{"formula": "monoclinic HfO2", "case": "Ta_Hf-Mg_Hf pair, charge 0, spin 1/2, about C1 symmetry, nucleus: Ta with 7 O at 1.88 to 2.27 Å, part of the defect, 3.72 Å from the atom with the most spin", "xc": "HSE06 hybrid DFT", "remark": "transition-metal guests' couplings missed their lab check; this charge is never the stable one; the isotropic part lacks core polarization; in a test radical the isotropic part was over 25% off the all-electron value", "¹⁸¹Ta anisotropic hyperfine parameter b (A∥ = a + 2b) [MHz]": -0.10}